DFT results

Within RPBE, La located at the Σ7 (321)[-111] symmetrical tilt grain boundary in body-centred cubic Mo (one solute atom per 0.93 nm²) (remark: the same calculation in r2SCAN missed its lab check) is found to have a minimum segregation energy over all sites, relative to a substitutional site in bulk Mo (negative if bound) of -2.36 eV.